DFT results

Crystal, System, Functional, Remark, Attacked-Se Bader charge [e], net atomic charge of the leaving Se from Bader analysis [e]
GeSe2 in the amorphous state, "reaction Se-Se + HBr → Se-Br + H-Se of one molecule with one Se-Se bond, at one 2.34 Å bond picked for a low transition state and for a low product, with the attacked Se bonded to 1 Se and 1 Ge, and the leaving Se to 1 Se and 1 Ge at an angle of 101° to the bond, before the molecule comes", r²SCAN+rVV10, a learned potential made the glass, -0.24, -0.21